Computed values

## wurtzite GaN (P63mc), Sb on Ga's site, charge +1, spin 1/2, about C3v symmetry, nucleus: N with 3 Ga at 1.96 Å and 1 Sb at 2.12 Å, with the most spin
HSE06 hybrid DFT results
principal ¹⁴N hyperfine value (smallest in size): 78.4 MHz
principal ¹⁴N hyperfine value (middle in size): 78.4 MHz
principal ¹⁴N hyperfine value (largest in size): 110 MHz
core-polarization part of the isotropic ¹⁴N hyperfine coupling: -9.06 MHz

## Ir(EtCp)(chd) adsorbed on Ir(111) precovered with 7.4 O per nm², 1.61 nm² cell, chd: 1,3-cyclohexadiene
RPBE//rev-vdW-DF2 results
remark: the same calculation in rev-vdW-DF2 missed its lab check on clean surfaces; includes a transfer of charge that depends on the cell, and is probably overstated; an adsorbed state may be short-lived
adsorption energy (negative if bound): 0.17 eV

## clean W(110), C atom (in C6H5CoO; bonded to O and Co, and to 3 W of the surface) of reacted CoCp(CO)2 (split into C6H5CoO (on W) and CO (on W)), coverage 0.88 per nm²
r²SCAN on r²SCAN+rVV10 geometries results
remark: other products may be lower
Bader charge of C (ground state): -0.28 e
Bader charge of C (with the core hole, counting its charge): -0.77 e
adsorbate's gain of Bader electrons with the core hole (which overstates the charge transfer): 1.05

## amorphous Al2O3 with a surface OH density of 7.2 nm⁻², C atom (bonded to O and Co; one of 2 alike) of intact adsorbed CoCp(CO)2, coverage 0.90 per nm²
HSE06 ΔSCF on r²SCAN+rVV10 geometries results
remark: not checked against measurements; one small patch, and a learned potential made the glass; the surface is metastable, as it has a lower form
core-level C 1s binding-energy shift (relative to C bonded to O and Co in gaseous CoCp(CO)2): 0.12 eV